{"formula": "monoclinic CsRb₂CeF₆", "sg": "P2₁/c, no. 14", "xc": "r²SCAN+U", "Rb quadrupolar coupling magnitude [MHz]": 12.8, "Rb NQR frequency ν_NQR (highest line) [MHz]": 7.06}
{"formula": "orthorhombic ZrMoSi", "sg": "Pnma, no. 62", "xc": "DFT (r2SCAN)", "Mo quadrupolar coupling magnitude [MHz]": 3.42, "Mo NQR frequency ν_NQR (highest line) [MHz]": 0.914, "principal EFG component V_zz at the Si site [×10²¹ V/m²]": -1.44, "η of the EFG at Si": 0.39}